* Pb3Zr2TiO9 (space group P3m1, #156), neutral titanium-on-lead antisite defect (site 2 of 3), calculated in a cell of 30 atoms: r²SCAN net spin magnetic moment per cell 2 μB
* Ti2CrIr (space group P4/mmm, #123), manganese-for-chromium substitution, 12.5% Mn doping: mBEEF (remark: doubtful) net spin magnetic moment per cell 5.579 μB
* Mg2ZrSnO6 (space group R3, #146), neutral magnesium vacancy (site 2 of 2), calculated in a cell of 40 atoms: LAK net spin magnetic moment per cell 2 μB, largest local magnetic moment (spin contribution) 0.292 μB
* ordered AlP0.25As0.75 (space group P-4m2, #115), silicon-for-phosphorus substitution, 1 out of 4: HSE (remark: doubtful) net spin magnetic moment per cell 1 μB
* Cr4GeSe8 (space group R-3m, #166), lead-for-chromium substitution (site 2 of 2), 1 out of 8: HSE net spin magnetic moment per cell 17.89 μB, largest local magnetic moment (spin contribution) 3.255 μB
* MgO2 (space group Pa-3), Ta substituting for Mg, 1 in 8: LAK net spin magnetic moment per cell 3 μB, largest local magnetic moment (spin contribution) 0.694 μB
* Ga3PAs2 (space group P3m1, #156), neutral arsenic vacancy (site 1 of 4), calculated in a cell of 36 atoms: r²SCAN (remark: doubtful) net spin magnetic moment per cell 1 μB, largest local magnetic moment (spin contribution) 0.124 μB
* In7AlAs3Sb5 (space group P3m1), neutral Sb interstitial, 48-atom cell: HSE (remark: doubtful) net spin magnetic moment per cell 0.015 μB, largest local magnetic moment (spin contribution) 0.007 μB
* chalcopyrite CuAlS2 (space group I-42d), Cr substituting for Al, 1 in 10: GGA-PBEsol net spin magnetic moment per cell 3 μB, largest local magnetic moment (spin contribution) 2.702 μB
* Mg2YBiO6 (space group R3, #146), tungsten-for-bismuth substitution, 1 out of 4: r²SCAN (remark: doubtful) net spin magnetic moment per cell 0.482 μB, largest local magnetic moment (spin contribution) 0.030 μB
* Hf3Fe2In (space group P4/mmm, #123), neutral hafnium interstitial, calculated in a cell of 24 atoms: MS-B86bl (remark: doubtful) net spin magnetic moment per cell 0.001 μB, largest local magnetic moment (spin contribution) 0.004 μB
* β-Ga2Se3 (space group Cc), Cu substituting for Ga (site 2 of 2), 1 in 12: GAM (remark: doubtful) net spin magnetic moment per cell 0.111 μB, largest local magnetic moment (spin contribution) 0.064 μB
* ordered InTe0.5Se0.5 (space group P-6m2, #187), zinc-for-indium substitution (next to 1 In and 3 Te), 1 out of 16: HSE06+D3(BJ) (remark: doubtful) net spin magnetic moment per cell 0.500 μB, largest local magnetic moment (spin contribution) 0.061 μB
* tetragonal dizinc titanate, molybdenum-for-titanium substitution, 1 out of 4: WC net spin magnetic moment per cell 2 μB, largest local magnetic moment (spin contribution) 1.436 μB
* HgTe (space group F-43m), Mn substituting for Hg, 1 in 16: r2SCAN+rVV10 net spin magnetic moment per cell 4.926 μB, largest local magnetic moment (spin contribution) 4.455 μB
* platinous sulfide (space group P42/m, #84), chromium-for-platinum substitution (site 3 of 3), 1 out of 16: r2SCAN+rVV10 net spin magnetic moment per cell 4 μB, largest local magnetic moment (spin contribution) 3.446 μB
* digallium pentatelluride (space group I4/m, #87), niobium-for-gallium substitution, 25% Nb doping: r2SCAN+SOC net spin magnetic moment per cell 1.994 μB, largest local magnetic moment (spin contribution) 1.402 μB, maximum magnitude of the site-projected orbital moment 0.043 μB
* InGa2N2As (space group P3m1, #156), neutral nitrogen vacancy (next to 4 Ga), calculated in a cell of 48 atoms: GGA-PBEsol (remark: doubtful: the moment doesn't fit the electron count, so bands are partly filled on this k-mesh) net spin magnetic moment per cell 0.553 μB, largest local magnetic moment (spin contribution) 0.042 μB
* Y2In3Al3N8 (space group P-4, #81), neutral indium vacancy (site 1 of 2), calculated in a cell of 32 atoms: GGA-PBEsol net spin magnetic moment per cell 1 μB, largest local magnetic moment (spin contribution) 0.353 μB
* La2SiO5 (space group P21/c), B substituting for Si, 1 in 4: r²SCAN (remark: doubtful: the cell isn't fully relaxed) net spin magnetic moment per cell 1 μB, largest local magnetic moment (spin contribution) 0.522 μB
* CsVN2 (space group Fd-3m), neutral V vacancy, 32-atom cell: vdW-DF (remark: doubtful) net spin magnetic moment per cell 0.321 μB, largest local magnetic moment (spin contribution) 0.043 μB
* wurtz-stannite Cu2CdSiS4, arsenic-for-silicon substitution, 1 out of 4: GGA-PBEsol (remark: doubtful) net spin magnetic moment per cell 0.299 μB, largest local magnetic moment (spin contribution) 0.040 μB
* TiGaF5 (space group C2/c, #15), neutral fluorine vacancy (site 3 of 3), calculated in a cell of 28 atoms: MS-PBEl net spin magnetic moment per cell 1 μB, largest local magnetic moment (spin contribution) 0.378 μB
* chalcopyrite ZnSiAs2 (space group I-42d), Mn substituting for Si, 1 in 10: rev-vdW-DF2 net spin magnetic moment per cell 3.002 μB, largest local magnetic moment (spin contribution) 3.258 μB
* ZnAl2Se3Te (space group P1, #1), neutral aluminum vacancy (site 2 of 2), calculated in a cell of 35 atoms: r2SCAN+D4 net spin magnetic moment per cell 1 μB, largest local magnetic moment (spin contribution) 0.307 μB
* Cd2ZnS3 (space group Cm, #8), arsenic-for-sulfur substitution (site 5 of 6), 1 out of 18: vdW-DF-cx net spin magnetic moment per cell 0.973 μB, largest local magnetic moment (spin contribution) 0.415 μB
* α-trizinc divanadate, tin-for-vanadium substitution, 1 out of 4: optB88-vdW (remark: doubtful: the moment doesn't fit the electron count, so bands are partly filled on this k-mesh) net spin magnetic moment per cell 0.829 μB, largest local magnetic moment (spin contribution) 0.152 μB
* MgZrRhAl (space group F-43m, #216), neutral rhodium-on-magnesium antisite defect, calculated in a cell of 32 atoms: r2SCAN0 (remark: doubtful) net spin magnetic moment per cell 0.250 μB, largest local magnetic moment (spin contribution) 0.122 μB
* CsMgAgS2 (space group Cmme), neutral S-on-Ag antisite, 30-atom cell: LDA net spin magnetic moment per cell 0.999 μB, largest local magnetic moment (spin contribution) 0.249 μB
* Ca2SnS4 (space group Pbam, #55), neutral tin vacancy, calculated in a cell of 28 atoms: GGA-PBEsol (remark: doubtful: the moment doesn't fit the electron count, so bands are partly filled on this k-mesh) net spin magnetic moment per cell 1.394 μB, largest local magnetic moment (spin contribution) 0.274 μB
* Y2S2Se (space group Immm, #71), arsenic-for-sulfur substitution, 1 out of 14: HSE06+SOC net spin magnetic moment per cell 0.933 μB, largest local magnetic moment (spin contribution) 0.305 μB, maximum magnitude of the site-projected orbital moment 0.038 μB
* HMnNiO3 (space group Cmc21, #36), silver-for-manganese substitution, 1 out of 4: r2SCAN+rVV10 net spin magnetic moment per cell 4 μB, largest local magnetic moment (spin contribution) 3.356 μB